DFT results

formula & symmetry & case & observed & theory & result \\
\hline
MgCu2SnTe3Se & Cm & - & - & r2SCAN0 & calculated direct band gap 1.851 eV \\
PN$_{2}$Br$_{5}$ & #1 & - & - & HSE06+D3(BJ) & calculated direct band gap 2.862 eV \\
AgInTe2 & I-42m & +0.5% biaxial strain in the (110) plane & unstrained AgInTe2 (I-42d): smallest direct gap 1.12 eV (300 K, absorption) & vdW-DF-cx & calculated direct band gap 0.973 eV \\
K2ScSbTe3S & Pm & +1.2% uniaxial strain along [001] & - & HSEsol & calculated direct band gap 1.957 eV \\
Li$_{2}$MgCdBiSb & #25 & +5.4% [001]/[100] shear strain & - & HSE06 & calculated direct band gap 0.822 eV; total energy per atom referenced to zero strain 6.526 meV per atom; shear stress component 1.522 GPa \\
LiSi$_{2}$P$_{3}$ & #44 & +2.25% [001]/[100] shear strain & - & SOGGA11-X & calculated direct band gap 2.625 eV; total energy per atom referenced to zero strain 1.673 meV per atom; shear stress component 1.260 GPa \\
B$_{4}$PAsSb$_{2}$ & #25 & - & - & LAK & calculated direct band gap 0.651 eV \\
Sn$_{2}$ClF$_{5}$ & #107 & - & - & evGW0@PBEsol & calculated direct band gap 5.859 eV \\